First-principles data

At the DFT (r2SCAN) level, IrEu₂H₅ (I4mm) shows a total magnetic moment per atom of 1.75 Bohr magnetons per atom.
At the DFT (r2SCAN) level, PuZnBaO₅ (C2/c) shows a ΔE to next VB (same spin) of 0.02 eV.
At the DFT (r2SCAN) level, Pt₈Y₃Sr (P3m1) shows a mean interband ε″ (800–2500 nm) of 43.
At the hybrid DFT (HSE06) level, CdIn2F8 (C2/m) shows a calculated minimum direct energy gap of 5.66 eV and a calculated band gap including spin-orbit coupling of 5.58 eV.
According to DFT (r2SCAN), Hf₃Sc (Pmm2) has an average volume per atom of 22.7 Å3/atom.
At the DFT (r2SCAN) level, NpScO₄ (Cmmm) shows an electron effective mass for density of states calculations of 21 m_e, an effective density of states for electrons at T = 300 K of 2.5e+21 cm⁻³, a gap to the next-higher conduction band in the same spin channel of 0.06 eV, a valence-band hole effective mass of 12 m_e, a hole density-of-states effective mass of 23 m_e and an effective density of states at the valence band edge at 300 K of 2.8e+21 cm⁻³.
At the r2SCAN+rVV10 level, RuTh₂Se (R3̄m) shows a Bader partial charge averaged over Th sites of 1.66 e, a Bader partial charge averaged over Ru sites of -1.98 e and a Bader partial charge averaged over Se sites of -1.33 e.
According to DFT (r2SCAN), OsHgCa₂O₆ (R3) has a per-atom electron population of the occupied Hg(5d) states of 9.8, a Hg 5d-band center vs. VBM (occupied states) of -6.51 eV, a per-atom electron population of the occupied Os(5d) states of 5.0, an Os 5d-band center vs. VBM (occupied states) of -5.35 eV, a per-atom electron population of the occupied O(2p) states of 5.0 and an O 2p-band center vs. VBM (occupied states) of -3.57 eV.